DFT results

According to r²SCAN with hybrid band edges, the 4H-SiC/a-Zr0.7Be0.3O1.7 interface (remark: a learned potential made the glass; this method failed a lab check: barrier for electrons) has an electron barrier of 0.634 eV.